{"formula": "tetragonal NaDyO2", "sg": "I41/amd", "xc": "r2SCAN meta-GGA", "electron density of states mass [m_e]": 0.42, "effective density of conduction states at 300 K [per cm³]": 6.9e+18, "distance to the next conduction band [eV]": 0.04, "hole mass [m_e]": 0.98, "hole density of states mass [m_e]": 8.4, "effective density of valence states at 300 K [per cm³]": 6.2e+20}
{"formula": "orthorhombic Rb2SbF5", "sg": "Cmcm", "xc": "r2SCAN meta-GGA", "electron density of states mass [m_e]": 1.8, "effective density of conduction states at 300 K [per cm³]": 6e+19, "distance to the next conduction band [eV]": 0.24, "hole mass [m_e]": 12, "hole density of states mass [m_e]": 12, "effective density of valence states at 300 K [per cm³]": 1e+21}
{"formula": "monoclinic Al(OH)2Cl·2H2O", "sg": "C2/c", "xc": "r²SCAN+rVV10", "electron density of states mass [m_e]": 0.49, "effective density of conduction states at 300 K [per cm³]": 8.5e+18, "distance to the next conduction band [eV]": 2.45, "hole mass [m_e]": 17, "hole density of states mass [m_e]": 20, "effective density of valence states at 300 K [per cm³]": 2.3e+21}
{"formula": "tetragonal Na5IBr4", "sg": "I4/mmm", "xc": "r²SCAN+rVV10", "electron density of states mass [m_e]": 0.33, "effective density of conduction states at 300 K [per cm³]": 4.7e+18, "distance to the next conduction band [eV]": 1.02, "hole mass [m_e]": 1.4, "hole density of states mass [m_e]": 9.7, "effective density of valence states at 300 K [per cm³]": 7.6e+20}